DFT results

SiC (space group F-43m), interstitial Al at the C core of the 90° Shockley partial, Burgers vector 1/6⟨112⟩, line along ⟨110⟩, glide plane (111), core structure: glide set, with the double-period reconstruction, one defect per 12.3 Å of line by r²SCAN => distance between Al and its closest neighboring atom at the core, charge +1 1.84 Å, q_Löwdin(Al) at the dislocation core, defect charge q = +1 0.91 e, core-centre distance of the minimum-energy site, charge +1 1.7 Å, ΔV/V (Voronoi) of its most favorable site in the clean core (q = +1) 1.3 %